Computed values

According to HSE06, tungsten on the silicon site (WSi) in sinoite (Si2ON2) (remark: spin-orbit coupling matters here, and is left out; less sure for a partly filled d or f shell; a charge may not be stable; the carriers may be the host's own; the host's gap may be too narrow) has a (3-/4-) thermodynamic transition level above the valence band edge of 6.53 eV and a (3-/4-) thermodynamic transition level below the conduction band edge of 0.07 eV.
According to DD-PBE0 on HSE06 geometries, an indium–hydrogen defect pair (In_Sn–H_i) in cassiterite (SnO2) (charge +1, spin 1/2, about C1 symmetry, nucleus: Sn with 6 O at 2.04 to 2.09 Å, 4.91 Å from the atom with the most spin) (remark: the isotropic part lacks core polarization) has an a_iso(¹¹⁹Sn) of 13.3 MHz and an anisotropic part (A∥ − a)/2 of the ¹¹⁹Sn hyperfine interaction of -0.68 MHz.
At the r²SCAN level, t-HfO2 (P42/nmc) with 3.12% C on the anion sites and 3.12% compensating O vacancies (per O site) (σ = 0, Hf32C2O60 supercell) (remark: not checked against measurements; the tetragonal cell is distorted, and is tetragonal only on average) shows a mean optical dielectric constant of 4.97.
At the PBE0-D3(BJ)/SMD//B3LYP-D4 level, the aqueous-phase hydrolysis of the Ge-Si linkage by water in the Ge(SiH3)(OH)2-SiH3 cluster representing SiGe (adduct-free direct route in pure H₂O, 6 explicit waters in addition to the reactants) (remark: this method missed its lab check) shows a Gibbs free energy of association of the separated reactants into the reactant complex at 25 °C of 4.8 kJ mol⁻¹, a G(TS1) − G(separated reactants) at 25 °C (forming Ge–O and breaking Ge–Si with H transfer) of 141.9 kJ mol⁻¹, a Gibbs free energy of the intermediate (bond cleaved, new group on the central atom) relative to the separated reactants at 25 °C of 129.6 kJ mol⁻¹ and a Gibbs free energy of the product complex relative to the separated reactants at 25 °C of -2.0 kJ mol⁻¹.
According to r²SCAN, gallium on the titanium site (GaTi) in Ti3SiC2 (P63/mmc, No. 194) (most stable of the symmetry-inequivalent sites) (remark: not checked against measurements) has a defect formation energy of dissolved Ga, chemical potentials fixed by bulk Ga and bulk Ti of 3.87 eV.
At the r2SCAN-D4//ωB97X-D3(BJ) level, the gas-phase dissociative electron attachment e⁻ + SbH2(NHtBu) → SbH(NHtBu)⁻ + H (remark: not checked against measurements) shows a thermochemical threshold at 0 K of 1.52 eV.
According to HISS, a Si vacancy near the Al2O3/Si(001) interface (0.2 Å into the Si from interface 1, the upper (001) face of Si against Al2O3, at a site bonded to 2 O + 2 Si, Fermi level at the VBM of Si, against Si) (remark: one site in one model; includes a wider rearrangement of the stack; its rebonding leaves an atom further out short of a bond; not checked against measurements) has a formation energy of the 0 charge state of 1.18 eV.
According to HSE06 on r2SCAN geometries, a Ga atom (bonded to 4 O; to 5 O without the defect; 2.40 Å from the defect) at an O vacancy (charge 0; the missing O was bonded to 3 Ga and 1 Zn; nearest metals Ga at 1.4 Å, Ga at 1.8 Å, Ga at 2.4 Å, Zn at 2.5 Å and Ga at 3.7 Å) in amorphous 1:4:1 indium-gallium-zinc oxide (remark: such values missed their lab check; a learned potential made the glass) has a C_Q(⁷¹Ga) of -16.6 MHz.
According to r²SCAN, F on O's site next to Mg on Al's site in theta-Al2O3 (C2/m) (in its lowest form at each charge) (remark: not checked against measurements) has a lowest principal value of the defect elastic dipole, q = -2, Fermi energy at the valence-band maximum (expansion positive) of 8.0 eV, a median eigenvalue of Pij for q = -2 and EF = Ev (positive = lattice expansion) of 13.7 eV and an elastic dipole tensor, max. principal value (q = -2, EF at VBM, > 0 for expansion) of 19.1 eV.
At the r2SCAN+rVV10//rev-vdW-DF2 level, CH3O adsorbed on Ru(0001) precovered with 5.9 CO per nm² (1.02 nm² cell) (remark: the same calculation in rev-vdW-DF2 missed its lab check on clean surfaces) shows an E_form (ref. CH4(g), H2O(g), H2(g)) of 0.21 eV and a weakening of adsorption relative to the clean surface (positive if weaker) of -0.11 eV.
At the RPBE on rescaled r2SCAN geometries level, a free-standing (111) nanofilm (thickness 3.12 nm) of AuAl2 (Fm-3m, No. 225) (27-atomic-layer slab, Al-terminated on both sides, unrelaxed spacing of 0.87 Å to the subsurface Au layer) (remark: this method missed its lab check on elements' work functions) shows a Φ of 4.25 eV.
According to GGA-PBEsol, the band of the bend of NH bonded to Hf and Si (one mode per cell) at the reacting site before the step N-Hf(NH2)(NEtMe)2* + NH3 → N-Hf(NH2)2(NEtMe)* + HNEtMe (earlier: Hf(NEtMe)4 binds at N-H and loses NEtMe as HNEtMe, then NH3 replaces the grafted group's NEtMe with NH2, releasing HNEtMe) on β-Si3N4(0001) with 6.0 NH2 and 6.0 NH per nm² (1.5 nm² cell) (remark: not checked against measurements; rough, from few k-points) has an infrared band strength per cell, summed over the two in-plane axes of 150 km/mol.
At the LAK on r2SCAN geometries level, an O atom (bonded to 1 In and 2 Ga; 3.58 Å from the defect) at interstitial H (charge -1; as a hydroxyl; nearest metals Ga at 2.4 Å, Ga at 2.5 Å, In at 2.6 Å, Ga at 2.7 Å and In at 2.9 Å) in amorphous In-Ga-Zn oxide (In:Ga:Zn = 2:3:1) (remark: such values missed their lab check; a learned potential made the glass; it may ionize in a larger cell; metals trap two of the electrons, and in HSE06 such forms are almost never as stable as charge +1) shows an oxygen-17 quadrupolar coupling C_Q of 4.12 MHz.
According to r²SCAN, a Ga atom (bonded to 5 O; 3.98 Å from the defect) at interstitial H (charge -1; as H on metal; nearest metals In at 1.8 Å, In at 1.9 Å, Ga at 2.9 Å, Ga at 3.0 Å and Ga at 3.1 Å) in amorphous 3:2:1 indium-gallium-zinc oxide (remark: not checked against measurements; a learned potential made the glass; usually not the lowest form at this charge; includes a lasting rearrangement of the glass; without the cell's charged background, about 0.2 eV higher per unit of positive charge; with the core hole its sign may differ) has an initial-state ΔBE(Ga 1s) vs. the Ga mean in the defect-free film of -0.03 eV and an initial-state ΔBE(Ga 1s) vs. the same atom without the defect of -0.08 eV.
At the r²SCAN level, an O atom (bonded to 3 Ga; 3.87 Å from the defect) at interstitial H (charge +1; as a hydroxyl; nearest metals Ga at 2.5 Å, Ga at 2.6 Å, In at 2.7 Å, Ga at 3.2 Å and Ga at 3.4 Å) in amorphous In-Ga mixed oxide with a molar In-to-Ga ratio of 1:5 (remark: not checked against measurements; a learned potential made the glass; includes a lasting rearrangement of the glass; without the cell's charged background, about 0.2 eV higher per unit of positive charge; with the core hole its sign may differ) shows an initial-state ΔBE(O 1s) vs. the O mean in the defect-free film of 0.32 eV and an initial-state ΔBE(O 1s) vs. the same atom without the defect of 0.04 eV.
According to r2SCAN+rVV10, the band of the symmetric Hf-O stretch of OH bonded to two Hf (mixed with the bend of OH bonded to two Hf; Hf-O stretch of OH bonded to two Hf; 2 modes per cell) at the reacting site after the step O-H* + HfBr4 → O-HfBr3* + HBr on hydroxylated m-HfO2(-111) with 2.3 terminal and 2.3 bridging OH groups per nm² (supercell cross-section 1.3 nm²) (remark: the product may have lower forms; less sure, as it couples to atoms that were held) has a participation of the named motion in the band of 49 %.